Calculations on a (010) slab of Au$_2$S$_3$ (gold trisulfide) in Fdd2, #43 (10.6 Å slab) with WC (remark: doubtful: it includes the strain energy of another functional's geometry) yield a surface energy of 0.5 J/m².
With PBEsol, we obtain for PdAuSn$_8$ in C222, #21 a density of states within about 0.2 eV of the Fermi level of 0.386 states/eV per atom.
Calculations on beta-BaZn$_2$As$_2$(101) surface (3.9 Å slab) with r²SCAN yield an electron affinity of 3.2 eV.
With LDA, we obtain for the (010) surface of CoNiRu in Imm2 (3.5 Å film) (remark: doubtful: it includes the strain energy of another functional's geometry) a surface energy of 3.5 J/m².
Calculations on a neutral S-on-W antisite in WVS3Se in P3m1 (24-atom cell, from the pure elements) with r2SCAN+D3(BJ)-ATM (remark: doubtful: it includes the strain energy of another functional's geometry) yield a defect formation energy of 6.8 eV.
Calculations on HfTiN(100) surface in Pmn2$_1$, #31 (9.4 Å slab) with PBEsol yield a mean distance to the nearest neighbour of 2.059 Å, a distance between the film's outermost nuclei of 7.702 Å and a shortest distance between two atoms of 1.926 Å.
Calculations on ZrNb$_3$ in Cmmm, #65 with PET-OMAD-S (machine-learned potential) yield a volume of 18 Å³ per atom.
Calculations on a 2D form of beta-H$_2$CoO$_2$ (3L) with rev-vdW-DF2 yield a cleavage energy of 0.5 J/m².
With LDA, we obtain for ordered Sn$_{0.5}$Ge$_{0.5}$S$_{0.5}$Se$_{0.5}$ in R3m, #160 a theoretical widest gap near the Fermi level of 0.395 eV.
With vdW-DF-C09, we obtain for a neutral Na-on-W antisite in Na2WO4 in Fd-3m (56-atom cell) a net spin moment of the cell of 5 μB and a largest spin moment on one atom of 1.157 μB.
Calculations on ordered Hg$_{0.5}$Zn$_{0.5}$Se$_{0.5}$Te$_{0.25}$S$_{0.25}$(11$\bar{2}$0) surface in R3m, #160 (4.3 Å slab) with PBE yield an electron affinity of 3.9 eV.
Calculations on ordered Mg$_{0.5}$Zn$_{0.5}$Se(11$\bar{2}$0) surface in R3m, #160 (6.1 Å slab) with HSE06@PBE yield a theoretical smallest direct gap of 3.320 eV.
Calculations on a 2D form of BiSb$_3$Se$_3$Te$_3$ in Cm, #8 (2L) with PBE+D3(BJ) (remark: doubtful) yield an ionization potential of 5.3 eV.
With LDA, we obtain for Y$_2$OTe$_2$(11$\bar{2}$0) surface in P$\bar{6}$m2, #187 (8.0 Å slab) a theoretical smallest direct gap of 0.912 eV.
Calculations on ScInGa$_2$O$_6$(10$\bar{1}$0) surface in P$\bar{3}$m1, #164 (8.6 Å slab) with PBE yield an electron affinity of 4.4 eV.
With PBE, we obtain for ordered Cu$_2$MnSi$_{0.5}$Ge$_{0.5}$S$_4$ in Pm, #6 (remark: doubtful) a mean electron mass of 1.34 electron masses.
With PBEsol, we obtain for a neutral vacant copper site in CuAl$_2$ (copper dialuminide) in Cmmm, #65 (calculated in a cell of 36 atoms) a mean outward shift of the defect site's first shell of neighbours of -0.010 Å and a largest shift of a host atom of 0.084 Å.
With PBE, we obtain for a neutral vacant germanium site in phenacite-type trigermanium tetranitride (calculated in a cell of 28 atoms) (remark: doubtful) a largest spin moment on one atom of 0.340 μB.
With rVV10, we obtain for alpha-SnSe in Pnma an energy of formation of -0.5 eV per atom. In the lab, SnSe (Pnma) shows a formation enthalpy of -88.6 kJ/mol.
With PBE+D3(BJ), we obtain for InGaSe2 in R3m a mean electron mass of 0.07 electron masses.
With PET-MAD-S 1.6 (machine-learned potential), we obtain for Cs$_2$SrPbF$_6$ in Fm$\bar{3}$m, #225 an energy of formation of -3.2 eV per atom.
With PBE, we obtain for a neutral vacant gallium site (site 4 of 5) in Ga$_5$AlN$_6$ in Cm, #8 (calculated in a cell of 36 atoms) a net spin moment of the cell of 3 μB and a largest spin moment on one atom of 0.238 μB.
Calculations on LaYO$_3$ (lanthanum yttriate) in P$\bar{3}$m1, #164 with HSE06@PBE yield a theoretical band gap of 5.7 eV.
With PBEsol, we obtain for the (100) surface of NbMo in Cmmm (8.1 Å film) (remark: doubtful: it includes the strain energy of another functional's geometry) a surface energy of 3.3 J/m².